Computed values

| Crystal | Symmetry | Method | Bulk elastic modulus [GPa] |
|---|---|---|---|
| RbAg$_{2}$PS$_{4}$ | I$\bar{4}$2m, tetragonal | DFT-PBEsol | 45 |